DFT results

Q: What does r²SCAN on HSE06 geometries give for an indium–magnesium defect pair (In(Ga)–Mg(Ga)) in β-Ga2O3 (space group C2/m) (charge 0, spin 1/2, on the Ga site with 6 O at a mean 2.00 Å and the Ga site with 6 O at a mean 2.00 Å, about C1 symmetry, nucleus: In with 6 O at 2.08 to 2.20 Å, part of the defect, 4.8 Å from the atom with the most spin) (remark: the isotropic part lacks core polarization)?
A: The indium-115 isotropic HFC constant is -13.0 MHz and the axial component of the ¹¹⁵In hyperfine tensor, (A∥ − a_iso)/2 is 0.56 MHz.

Task: estimate the PBEsol on HSE06 geometries result for a nitrogen–zinc defect pair (N(O)–Zn(In)) in cubic In2O3 (charge +1, spin 1/2, on the In site with 6 O at a mean 2.19 Å, about C1 symmetry, nucleus: In with 5 O at 2.12 to 2.24 Å and 1 N at 2.29 Å, 2.29 Å from the atom with the most spin) (remark: the isotropic part lacks core polarization).
Answer: indium-115 isotropic HFC constant -96.3 MHz and axial component of the ¹¹⁵In hyperfine tensor, (A∥ − a_iso)/2 3.43 MHz

Task: estimate the DD-PBE0 on HSE06 geometries result for gold at the gallium position (Au(Ga)) in InGaZnO4 (space group P2/m) (Ga and Zn ordered in rows, charge -1, spin 1/2, about Cs symmetry, nucleus: In with 6 O at 2.15 to 2.22 Å, 3.64 Å from the atom with the most spin, mean of 2 alike) (remark: the isotropic part lacks core polarization).
Answer: indium-115 isotropic HFC constant -4.11 MHz and axial component of the ¹¹⁵In hyperfine tensor, (A∥ − a_iso)/2 0.59 MHz

Task: estimate the HSE06 result for a silicon–vacancy defect pair (Si(In)–V(P)) in zinc-blende InP (charge +1, spin 1/2, about Cs symmetry, nucleus: In with 3 P at 2.59 to 2.67 Å and 1 In at 3.22 Å, 4.13 Å from the atom with the most spin, mean of 2 alike) (remark: the isotropic part lacks core polarization).
Answer: indium-115 isotropic HFC constant 229 MHz and axial component of the ¹¹⁵In hyperfine tensor, (A∥ − a_iso)/2 7.35 MHz

Q: What does r²SCAN on HSE06 geometries give for Ga on Sn's site next to In on Sn's site in rutile SnO2 (space group P42/mnm) (charge -1, spin 1/2, about Cs symmetry, nucleus: In with 6 O at 2.11 to 2.28 Å, part of the defect, 2.28 Å from the atom with the most spin) (remark: the isotropic part lacks core polarization)?
A: The indium-115 isotropic HFC constant is -58.7 MHz and the axial component of the ¹¹⁵In hyperfine tensor, (A∥ − a_iso)/2 is -2.14 MHz.

Task: estimate the PBEsol on HSE06 geometries result for an indium–vacancy defect pair (In(Ga)–V(N)) in hexagonal GaN (charge +2, spin 1/2, about Cs symmetry, nucleus: In with 3 N at 2.10 to 2.11 Å, part of the defect and with the most spin) (remark: the isotropic part lacks core polarization).
Answer: indium-115 isotropic HFC constant 656 MHz and axial component of the ¹¹⁵In hyperfine tensor, (A∥ − a_iso)/2 84.0 MHz

Task: estimate the PBEsol on HSE06 geometries result for an indium–yttrium defect pair (In(Hf)–Y(Hf)) in monoclinic HfO2 (charge -1, spin 1/2, about C1 symmetry, nucleus: In with 7 O at 2.08 to 2.50 Å, part of the defect, 2.5 Å from the atom with the most spin) (remark: this charge is never the stable one; the isotropic part lacks core polarization).
Answer: indium-115 isotropic HFC constant -72.5 MHz and axial component of the ¹¹⁵In hyperfine tensor, (A∥ − a_iso)/2 1.45 MHz